A Ga atom (neighbours O at 1.80, 1.83 and 1.90 Å; nearest metal In at 2.95 Å; 1.83 Å from the defect) with the most spin in its sphere at an O vacancy (charge +1; the missing O was bonded to 2 In and 1 Ga; nearest metals Ga at 1.8 Å, In at 2.0 Å, In at 2.5 Å, Ga at 3.5 Å and In at 3.5 Å) in amorphous InGaZnO4 (cooled at 270 K/ps) was studied in LAK on r2SCAN geometries (remark: a learned potential made the glass; this form is never the stable one in HSE06), where its N_s↑ − N_s↓ in the atom's PAW sphere equals 0.114 electrons, its p-projected spin density integrated over the atomic PAW sphere equals 0.110 electrons and its d-orbital spin population in the atom's PAW sphere equals 0.003 electrons.
An In atom (neighbours O at 2.16, 2.17, 2.20, 2.20, 2.21 and 2.35 Å; nearest metal Ga at 3.01 Å; 4.17 Å from the defect) at an O vacancy (charge +1; the missing O was bonded to 1 In and 3 Zn; nearest metals Zn at 1.7 Å, Zn at 1.9 Å, In at 2.1 Å, Zn at 2.5 Å and Ga at 3.6 Å) in amorphous In-Ga-Zn oxide (In:Ga:Zn = 1:1:4) was studied in HSE06 on r2SCAN geometries (remark: a learned potential made the glass; it may ionize in a larger cell; this form is never the stable one in HSE06), where its N_s↑ − N_s↓ in the atom's PAW sphere equals 0.001 electrons, its p-projected spin density integrated over the atomic PAW sphere equals 0.000 electrons and its d-orbital spin population in the atom's PAW sphere equals 0.000 electrons.
Within HSE06 on r2SCAN geometries, an In atom (neighbours O at 2.05, 2.11, 2.17, 2.21 and 2.25 Å; nearest metal Zn at 3.09 Å; 4.68 Å from the defect) at an O vacancy (charge +1; the missing O was bonded to 2 In, 1 Ga and 1 Zn; nearest metals In at 1.7 Å, In at 1.9 Å, Ga at 2.2 Å, Zn at 3.0 Å and Ga at 3.4 Å) in a-InGaZnO (In:Ga:Zn = 3:1:2) (remark: a learned potential made the glass; it may ionize in a larger cell; this form is never the stable one in HSE06) is found to have a N_s↑ − N_s↓ in the atom's PAW sphere of 0.002 electrons, a p-projected spin density integrated over the atomic PAW sphere of 0.000 electrons and a d-orbital spin population in the atom's PAW sphere of 0.000 electrons.
Within r2SCAN meta-GGA, an O atom (neighbours Ga at 1.84 Å (which has 3 O), Ga at 1.92 Å (5 O), In at 2.21 Å (6 O); 2.84 Å from the defect) at an O vacancy (charge +1; the missing O was bonded to 1 Ga and 2 Zn; nearest metals Ga at 1.8 Å, Zn at 2.0 Å, Zn at 2.4 Å, Zn at 3.5 Å and Zn at 3.7 Å) in a-InGaZnO (In:Ga:Zn = 1:1:2) (remark: a learned potential made the glass; this form is never the stable one in HSE06) is found to have a N_s↑ − N_s↓ in the atom's PAW sphere of 0.007 electrons and a p-projected spin density integrated over the atomic PAW sphere of 0.062 electrons.
Within HSE06 on r2SCAN geometries, an O atom (neighbours Ga at 1.85 Å (which has 3 O), Zn at 1.96 Å (4 O), Zn at 2.02 Å (4 O); 2.94 Å from the defect) at an O vacancy (charge +1; the missing O was bonded to 1 Ga and 2 Zn; nearest metals Ga at 1.7 Å, Zn at 1.9 Å, Zn at 2.3 Å, Zn at 3.3 Å and Zn at 3.6 Å) in amorphous Ga-Zn oxide (Ga:Zn = 1:5) (remark: a learned potential made the glass; the structure isn't a minimum in HSE06; this form is never the stable one in HSE06) is found to have a N_s↑ − N_s↓ in the atom's PAW sphere of 0.005 electrons and a p-projected spin density integrated over the atomic PAW sphere of 0.049 electrons.
A Ga atom (neighbours O at 1.83, 1.85 and 1.88 Å; nearest metal Zn at 2.83 Å; 1.68 Å from the defect) with the most spin in its sphere at an O vacancy (charge +1; the missing O was bonded to 1 In, 1 Ga and 1 Zn; nearest metals Ga at 1.7 Å, Zn at 2.0 Å, In at 2.1 Å, In at 3.3 Å and Zn at 3.4 Å) in a-InGaZnO (In:Ga:Zn = 2:1:2) was studied in LAK on r2SCAN geometries (remark: a learned potential made the glass; the structure isn't a minimum in HSE06; this form is never the stable one in HSE06), where its N_s↑ − N_s↓ in the atom's PAW sphere equals 0.061 electrons, its p-projected spin density integrated over the atomic PAW sphere equals 0.084 electrons and its d-orbital spin population in the atom's PAW sphere equals 0.006 electrons.
Within LAK on r2SCAN geometries, an O atom (neighbours Zn at 1.88 Å (which has 3 O), Zn at 1.89 Å (4 O), In at 2.04 Å (5 O); 2.84 Å from the defect) at an O vacancy (charge +1; the missing O was bonded to 4 Zn; nearest metals Zn at 1.8 Å, Zn at 2.1 Å, Zn at 2.7 Å, Zn at 2.8 Å and Ga at 3.5 Å) in a-InGaZnO (In:Ga:Zn = 1:3:6) (remark: a learned potential made the glass; this form is never the stable one in HSE06) is found to have a N_s↑ − N_s↓ in the atom's PAW sphere of 0.005 electrons and a p-projected spin density integrated over the atomic PAW sphere of 0.039 electrons.
Within HSE06 on r2SCAN geometries, a Ga atom (neighbours O at 1.83, 1.84, 1.85 and 1.89 Å; nearest metal Ga at 3.12 Å; 6.7 Å from the defect) at an O vacancy holding one H (charge 0; as H on metal; the missing O was bonded to 1 In, 1 Ga and 2 Zn; nearest metals Ga at 1.6 Å, Zn at 1.9 Å, In at 2.6 Å, Zn at 2.6 Å and Zn at 3.6 Å) in amorphous In-Ga-Zn oxide (In:Ga:Zn = 1:3:2) (remark: a learned potential made the glass; it may ionize in a larger cell; this form is never the stable one in HSE06) is found to have a N_s↑ − N_s↓ in the atom's PAW sphere of 0.002 electrons, a p-projected spin density integrated over the atomic PAW sphere of 0.002 electrons and a d-orbital spin population in the atom's PAW sphere of 0.000 electrons.
A Zn atom (neighbours O at 1.95, 1.96, 1.99 and 2.00 Å; nearest metal Zn at 3.04 Å; 2.65 Å from the defect) at interstitial H (charge 0; as H on metal; nearest metals Ga at 1.8 Å, Zn at 2.6 Å, Zn at 2.7 Å, Ga at 2.7 Å and In at 3.1 Å) in amorphous In-Ga-Zn oxide (In:Ga:Zn = 5:1:6) was studied in r2SCAN meta-GGA (remark: a learned potential made the glass; this form is never the stable one in HSE06), where its N_s↑ − N_s↓ in the atom's PAW sphere equals -0.002 electrons, its p-projected spin density integrated over the atomic PAW sphere equals -0.002 electrons and its d-orbital spin population in the atom's PAW sphere equals 0.001 electrons.
Within r2SCAN meta-GGA, a Zn atom (neighbours O at 1.91, 1.95, 1.97 and 2.07 Å; nearest metal Ga at 2.98 Å; 3.6 Å from the defect) at an O vacancy holding one H (charge 0; as H on metal; the missing O was bonded to 2 Ga and 1 Zn; nearest metals Zn at 1.6 Å, Ga at 1.9 Å, Ga at 2.2 Å, Zn at 3.3 Å and Zn at 3.6 Å) in amorphous Ga-Zn-O with Ga:Zn = 2:1 (remark: a learned potential made the glass; this form is never the stable one in HSE06) is found to have a N_s↑ − N_s↓ in the atom's PAW sphere of -0.002 electrons, a p-projected spin density integrated over the atomic PAW sphere of -0.002 electrons and a d-orbital spin population in the atom's PAW sphere of 0.003 electrons.
An In atom (neighbours O at 2.08, 2.10, 2.13 and 2.20 Å; nearest metal Ga at 3.16 Å; 2.15 Å from the defect) at an O vacancy (charge +1; the missing O was bonded to 1 In and 2 Ga; nearest metals Ga at 1.7 Å, In at 2.1 Å, Ga at 2.5 Å, In at 3.1 Å and Ga at 3.6 Å) in amorphous In-Ga oxide (In:Ga = 1:2) was studied in HSE06 on r2SCAN geometries (remark: a learned potential made the glass; this form is never the stable one in HSE06), where its N_s↑ − N_s↓ in the atom's PAW sphere equals 0.053 electrons, its p-projected spin density integrated over the atomic PAW sphere equals 0.044 electrons and its d-orbital spin population in the atom's PAW sphere equals 0.010 electrons.
Within LAK on r2SCAN geometries, an H atom (neighbours Zn at 1.66 Å (which has 3 O), In at 2.18 Å (5 O); nearest O at 2.35 and 2.47 Å) with the most spin in its sphere at interstitial H (charge 0; as H on metal; nearest metals Zn at 1.7 Å, In at 2.2 Å, Zn at 2.3 Å, Zn at 2.7 Å and In at 3.2 Å) in amorphous In-Zn-O with In:Zn = 1:2 (remark: a learned potential made the glass; the structure isn't a minimum in HSE06; this form is never the stable one in HSE06) is found to have a N_s↑ − N_s↓ in the atom's PAW sphere of 0.193 electrons.
An In atom (neighbours O at 2.11, 2.15, 2.19, 2.23, 2.25 and 2.49 Å; nearest metal Ga at 3.20 Å; 4.5 Å from the defect) at an O vacancy holding one H (charge 0; as H on metal; the missing O was bonded to 1 In, 1 Ga and 1 Zn; nearest metals Ga at 1.8 Å, In at 2.1 Å, Zn at 2.5 Å, Ga at 2.9 Å and Zn at 3.1 Å) in amorphous In-Ga-Zn oxide (In:Ga:Zn = 1:2:1) was studied in r2SCAN meta-GGA (remark: a learned potential made the glass; it may ionize in a larger cell; this form is never the stable one in HSE06), where its N_s↑ − N_s↓ in the atom's PAW sphere equals 0.008 electrons, its p-projected spin density integrated over the atomic PAW sphere equals 0.003 electrons and its d-orbital spin population in the atom's PAW sphere equals 0.001 electrons.
Within r2SCAN meta-GGA, a Ga atom (neighbours O at 1.83, 1.84 and 1.86 Å; nearest metal Ga at 3.09 Å; 1.74 Å from the defect) at an O vacancy (charge +1; the missing O was bonded to 1 In and 2 Ga; nearest metals Ga at 1.7 Å, In at 1.9 Å, Ga at 2.5 Å, Ga at 3.3 Å and In at 3.4 Å) in amorphous In-Ga oxide (In:Ga = 1:1) (remark: a learned potential made the glass; this form is never the stable one in HSE06) is found to have a N_s↑ − N_s↓ in the atom's PAW sphere of 0.043 electrons, a p-projected spin density integrated over the atomic PAW sphere of 0.075 electrons and a d-orbital spin population in the atom's PAW sphere of 0.012 electrons.